DFT results

Formula	Case	Theory	Remark	Reaction energy from separated reactants to separated products [eV]
a Si dangling bond (backed by three Si) near the interface of SiO2 on Si(001) (model 3)	0.8 Å into the Si from interface 2, total charge 0, reaction: Si• + HF → Si-F + H	r2SCAN+rVV10	one path at one site in one model; not checked against measurements	0.27
Ge DB with Ge_2O backbonding near the HfO₂/Ge(001) interface	0.4 Å into the Ge from interface 2, the lower (001) face of Ge against HfO2, total charge 0, reaction: Ge• + HF → Ge-F + H	HSE	one path at one site in one model; may include a change elsewhere in the stack; not checked against measurements	1.61
Si₄O₅N₂ layer on Si(001)	Si dangling bond (backed by three Si, a centre of the Pb family) near the interface, 0.9 Å into the Si from interface 1, total charge 0, reaction: Si• + H2 → Si-H + H	HISS	one path at one site in one model; the same calculation in HSE06 missed its lab check	1.30
•Si≡Si3 defect near the Al₂O₃/Si(001) interface	0.9 Å into the Si from interface 1, the upper (001) face of Si against Al2O3, total charge 0, reaction: Si• + HF → Si-F + H	LC-ωPBE	one path at one site in one model; not checked against measurements	0.48
SiO₂/Si₀.₅Ge₀.₅(001) strained to Si	Si dangling bond (backed by two Si and one Ge, a centre of the Pb family) near the interface, 0.9 Å into the Si0.5Ge0.5 from interface 1, total charge 0, reaction: Si• + HCl → Si-Cl + H	RPBE	one path at one site in one model; not checked against measurements	1.19
a Ga dangling bond (backed by three N) near the interface of SiO2 on the polar faces of GaN	0.7 Å into the GaN from interface 1, the Ga face, (0001), of GaN against SiO2, total charge 0, reaction: Ga• + HF → Ga-F + H	HISS	one path at one site in one model; not checked against measurements	0.56